DFT results

SrPbO3 in I4/mcm was studied in r2SCAN meta-GGA, where its harmonic average of the effective mass of holes over crystal directions equals 0.594 m0.

AlKMg2Te4 in I-42m, no. 121 was studied in DFT (PBEsol) (remark: doubtful: it relaxed to a cell whose proportions differ from the given one's by over 8%), where its harmonic average of the effective mass of holes over crystal directions equals 0.524 m0.

C10Br8 in P21/c was studied in PBEsol+D3(BJ), where its harmonic average of the effective mass of holes over crystal directions equals 1.566 m0.

Within HSE12s, Al3N2P in Cmc21 (remark: doubtful) is found to have a harmonic average of the effective mass of holes over crystal directions of 0.966 m0.

Ca3BaO12 in C2, no. 5 was studied in optB88-vdW, where its harmonic average of the effective mass of holes over crystal directions equals 2.601 m0.

Within DFT (PBEsol), Hf3Pb2SrO9 in Cmmm, no. 65 (remark: doubtful) is found to have a harmonic average of the effective mass of holes over crystal directions of 1.562 m0.

Within TASK, Al4ZrGeS10 in Amm2 (+1% biaxial strain in the (100) plane) is found to have a harmonic average of the effective mass of holes over crystal directions of 0.560 m0.

RhSrBaH5 in Imm2, no. 44 was studied in DFT (PBEsol) (remark: doubtful), where its harmonic average of the effective mass of holes over crystal directions equals 1.160 m0.

Within DFT-LDA, NbTaO5 in Pm, no. 6 (biaxial ε∥ = +1.6%, (001) plane) (remark: doubtful) is found to have a harmonic average of the effective mass of holes over crystal directions of 2.085 m0.

Within DFT (PBEsol), CuYSTe in P2_1/c, no. 14 (strained +2.25% in shear between [010] and [100]) is found to have a harmonic average of the effective mass of holes over crystal directions of 0.419 m0, a total energy per atom referenced to zero strain of 1.297 meV per atom and a shear stress σs of 0.890 GPa.

InB4N5 in I-4 was studied in GFN1-xTB (tight binding), where its harmonic average of the effective mass of holes over crystal directions equals 1.377 m0, its modulus of rigidity (Hill average) equals 166.6 GPa, its Young's modulus (Voigt–Reuss–Hill average) equals 414.6 GPa, its elastic stiffness constant C11 equals 467.8 GPa and its elastic stiffness constant C12 equals 139.1 GPa.

C24H20ClNO2S2 in P-1, no. 2 was studied in vdW-DF-cx (remark: doubtful), where its harmonic average of the effective mass of holes over crystal directions equals 7.699 m0.

AlAgGeS4 in C2, no. 5 was studied in r2SCAN meta-GGA (remark: doubtful), where its harmonic average of the effective mass of holes over crystal directions equals 2.245 m0.

TiRb2ClBr5 in I4mm, no. 107 was studied in DFT (PBEsol) (remark: doubtful), where its harmonic average of the effective mass of holes over crystal directions equals 1.036 m0.

BaTeCl in C2/m, no. 12 was studied in r2SCAN meta-GGA, where its harmonic average of the effective mass of holes over crystal directions equals 1.149 m0.

Zn3Cd2Se3Te2 in R3m, no. 160 was studied in r2SCAN meta-GGA, where its harmonic average of the effective mass of holes over crystal directions equals 0.282 m0.